Simulation summary

According to r²SCAN+rVV10, the reaction O-Ta(NMe2)2(OH)2* + H2O → O-Ta(NMe2)(OH)3* + HNMe2 (co-reactant's ligand exchange; following O-H* + Ta(NMe2)5 → O-Ta(NMe2)4* + HNMe2 and then O-Ta(NMe2)4* + H2O → O-Ta(NMe2)3(OH)* + HNMe2 and then O-Ta(NMe2)3(OH)* + H2O → O-Ta(NMe2)2(OH)2* + HNMe2; the grafted Ta is bonded to one O and one OH of the surface) on α-cristobalite SiO2(101) with 4.9 single silanols per nm² (1.63 nm² cell) (remark: this method missed its lab check on barriers) has an activation energy from the adsorbed state of 0.35 eV, a TS energy relative to isolated reactants of -0.46 eV, a reverse barrier from the adsorbed products of 1.02 eV and an overall barrier height including desorption, max(E<sub>j</sub> − E<sub>i</sub>) over all states i and later states j of 1.36 eV.